DFT results

Crystal, Case, Method, Remark, "Log10 of the rate constant of crossing the barrier in s⁻¹ (from the adsorbed state, 300 °C)", "Log10 of the rate constant of crossing the barrier in s⁻¹ (from the adsorbed state, 400 °C)"
β-Si3N4(0001) with respective NH2 and NH surface densities of 6.0 and 6.0 nm⁻², "reaction N-ZrCl(NH2)2* + NH3 → N-Zr(NH2)3* + HCl (co-reactant's ligand exchange; following N-H* + ZrCl4 → N-ZrCl3* + HCl and then N-ZrCl3* + NH3 → N-ZrCl2(NH2)* + HCl and then N-ZrCl2(NH2)* + NH3 → N-ZrCl(NH2)2* + HCl; the grafted Zr is bonded to one N and three NH2 of the surface), calculated in a cell of 1.50 square nanometers", transition-state theory on rev-vdW-DF2//r2SCAN+rVV10, r2SCAN+rVV10 missed its lab check on barriers; the products lie above the transition state, 5.0, 6.0
α-cristobalite SiO2(101) surface with 4.9 single silanol groups/nm², "reaction O-SiHCl2* + H2O2 → O-SiCl2(OH)* + H2O (oxidant's insertion; following O-H* + SiHCl3 → O-SiHCl2* + HCl; the grafted Si is bonded to one O of the surface), calculated in a cell of 1.63 square nanometers", transition-state theory on r2SCAN+rVV10, not checked against measurements; a lower path may exist, 5.5, 6.5